First-principles data

[r2SCAN] BiF3 (Pnma, No. 62), neutral V_F (3-fold site), 32-atom supercell: net spin moment of the cell = 1 μB, largest spin moment on one atom = 0.164 μB
[PBEsol] johachidolite AlCaB3O7, neutral V_Ca, 48-atom supercell: net spin moment of the cell = 2 μB, largest spin moment on one atom = 0.151 μB
[HSE06] Ga9Al16Pb2P18As9 (Imm2), middle pair (remark: doubtful): net spin moment of the cell = 2 μB
[PBEsol+U] V2UO6 (P-31m, No. 162), neutral v_O, 27-atom supercell: net spin moment of the cell = 14 μB, largest spin moment on one atom = 1.541 μB
[PBEsol] CrSc3S6 (R-3, No. 148), Br_S, 16.7% Br substitution: net spin moment of the cell = 4 μB, largest spin moment on one atom = 3.199 μB
[r2SCAN] Ga2Al6As5Sb3 (Cm), neutral Sb vacancy (site 2 of 3), 48-atom cell (remark: doubtful): net spin moment of the cell = 0.307 μB, largest spin moment on one atom = 0.033 μB
[LDA] post-perovskite MgSiO3, Sc_Mg, 1 out of 6: net spin moment of the cell = 0.959 μB, largest spin moment on one atom = 0.648 μB
[PBEsol] GaAl4As2Sb3 (P1), neutral Sb vacancy (next to 4 Al), 40-atom cell (remark: doubtful: the moment doesn't fit the electron count, so bands are partly filled on this k-mesh): net spin moment of the cell = 0.750 μB, largest spin moment on one atom = 0.124 μB
[LDA] V2CoAl (I4/mmm), neutral V-on-Al antisite, 32-atom cell (remark: doubtful): net spin moment of the cell = 0.158 μB
[HSE06] GaMn8Zr3 (P3m1, No. 156), neutral V_Zr (next to 12 Mn and 4 Zr), 36-atom supercell (remark: doubtful: the cells may be in different spin or electronic states, so their differences needn't come from the stated change): net spin moment of the cell = 71.44 μB, largest spin moment on one atom = 3.521 μB
[r2SCAN] Hf3Ge2 (P4/mbm, No. 127), Mn_Ge, 1 out of 12 (remark: doubtful): net spin moment of the cell = 2.696 μB
[PBEsol+SOC] hexagonal InGaO3 (P63/mmc), Ni substituting for In, 1 in 6: net spin moment of the cell = 1.005 μB, largest spin moment on one atom = 0.757 μB, largest orbital moment on one atom, in size = 0.039 μB